CuTiSi (space group Pnma) by r2SCAN+rVV10 => theoretical density 5.72 g/cc, formation energy with respect to competing phases -40 meV atom⁻¹, cohesive energy (E_coh) 5.21 eV per atom, density of states at the Fermi energy 0.55 per eV per atom
RhTe3 (space group C2/m) by LDA => theoretical density 8.05 g/cc, density of states at the Fermi energy 0.31 per eV per atom
BaPdPtO4 (space group Pnma) by r²SCAN => calculated direct band gap 1.48 eV
SrO (space group Pm-3m) by r²SCAN => CBM effective mass 0.59 m_0 [measured: SrO (Fm-3m): electron mass = 0.77 m_e (polaron, Hall mobility)]
AuKSe (space group Cmcm) by r²SCAN => static relative permittivity 8.8
ZnRb2H4 (space group Pnma) by the Bethe-Salpeter equation (on r2SCAN's bands) => ΔE_ST 275.0 meV, Bethe-Salpeter binding energy E_b of the first singlet exciton 0.962 eV, first bright exciton energy above S_1 85 meV, splitting between the lowest singlet and the first non-dark singlet 52 meV
CaGa2S4 (space group Fddd) by r²SCAN => static relative permittivity 10.3 [measured: static permittivity = 15 (orthorhombic)]
PtCa3Sr (space group Amm2) by r²SCAN => average volume per atom 38.7 Å^3/atom
SnMgNa2S4 (space group P2/m) by r2SCAN+rVV10 => calculated band gap 1.07 eV
AlZrPt2 (space group P6_3/mmc), element: Zr by r²SCAN => average Zr 3d5/2 screening shift 0.17 eV
CuBSeS (space group Cc), temperature: 300, bands: hse06, carriers: holes, doping: 19 by AMSET (r2SCAN's bands fitted to HSE06's, with spin-orbit coupling) => polar optical phonon (POP) fraction of intrinsic hole scattering at room temperature 84 %, Fröhlich scattering rate for holes in the pristine material at room temperature 6.3 per ps, AMSET-predicted Seebeck coefficient α at n_h = 10¹⁹ cm⁻³ and T = 300 K 217 uV/K
In3Pd4Y (space group Im-3m) by r²SCAN => bulk modulus K 119 GPa
thallium tetrathiophosphate (space group I-43m) by HSE => total magnetic moment per atom 0.00 μB per atom
GaAcBa3Si7 (space group P-6m2) by r2SCAN, from the optical spectrum => free-carrier plasma frequency ω_p 3.95 eV
InRbBr2 (space group P4/mmm) by r2SCAN+rVV10 => E_form -1.32 eV per atom
AlLi3 (space group Pm-3m) by r²SCAN => highest magnetic moment on any atom 0.06 Bohr magnetons, saturation magnetization 0.06 T, absolute spin polarisation at the Fermi level 11 %, lowest energy among non-FM spin configurations, referenced to FM 5 meV per magnetic atom
Be2ScP2 (space group P-3m1) by the learned potential PET-MAD, at its own relaxed structure and not DFT's => MLIP-relaxed volume 14.07 Å^3/atom, formation energy from a machine learning potential at its own optimized geometries -0.838 eV per atom, ML-potential decomposition energy (negative if stable, all structures relaxed with the same potential) 32 meV atom⁻¹
Ga3Mo2Ti3H (space group P6_3/mcm) by PBEsol, at 300 K with vibrations => finite-temperature volume V at room temperature (DFT-PBEsol, vibrations included) 14.11 Å^3/atom
Pt2Ra3 (space group R-3m) by anisotropic Eliashberg theory in PBEsol => superconducting transition temperature from anisotropic Eliashberg theory 0.0 K
PdFeKO4 (space group P2/m) by r²SCAN => highest magnetic moment on any atom 3.95 Bohr magnetons, saturation magnetization 0.59 T, lowest energy among non-FM spin configurations, referenced to FM 361 meV per magnetic atom
SnPb6 (space group R-3m) by linear response in PBEsol => electron-phonon interaction constant λ 1.21
CoCs3O4 (space group Fmm2) by r2SCAN+U => theoretical density 4.72 g/cc
Nb2Ir2SnSb (space group P-4m2) by r²SCAN => E_form -0.55 eV per atom
Ir2RuNi (space group I4/mmm) by GGA-PBEsol => average volume per atom 13.1 Å^3/atom
cobalt sulfarsenide (space group Pca2_1), temperature: 300 by r²SCAN => proportion of heat-carrying phonon scattering due to four-phonon interactions in an r2SCAN BTE calculation at room temperature 3 %, Λ_50 at room temperature (phonon BTE, r2SCAN) 79.4 nm
BaSi6 (space group Cmcm) by r2SCAN+rVV10 => theoretical density 3.65 g/cc, formation energy with respect to competing phases 80 meV atom⁻¹, cohesive energy (E_coh) 4.57 eV per atom, density of states at the Fermi energy 0.33 per eV per atom
sodium hexachlorostannate(IV) (space group R3) by GGA-PBEsol => highest longitudinal piezoelectric stress constant 0.16 C/m², maximum electromechanical coupling coefficient k_t² 2.2 %, minimum principal piezoelectric strain coefficient for a field along the polar axis -2.7 pC/N, maximum thickness-shear mode (TSM) coupling k² 6.7 %, maximum effective transverse piezoelectric coefficient e31,f 0.20 C/m², max. harvester FoM e31,f²/ε 0.7 GPa
ordered Ba0.5Sr0.5O (space group R-3m) by HSE => E_form -2.64 eV per atom
InBi (space group P4/nmm) by r²SCAN => fraction of incident solar radiation absorbed by a flat surface 38 %, quasi-static Q_LSPR (−ε_1/ε_2) at 250 nm 1.13, R(250 nm) 65 %, T_vis (daylight, 10 nm thick film) 11 %, polarization contrast in reflectance at 250 nm 3 points, plasma frequency anisotropy ω_p,mid/ω_p,max along the principal axes 1
MgThH6 (space group R-3m), temperature: 600, doping: 21 by a relaxation time of 10 fs in r2SCAN with spin-orbit coupling => maximum n-type power factor at 600 K (τ = 10 fs) 60.1 μW/(cm K²), peak thermoelectric power factor (PF) for holes at 600 K with a constant relaxation time of 10 fs 88.2 μW/(cm K²)
Li3AgCr2O8 (space group C2) by r²SCAN => average volume per atom 12.1 Å^3/atom
tin monoxide (space group Pmn2_1) by r2SCAN+rVV10 => total magnetic moment per atom 0.00 μB per atom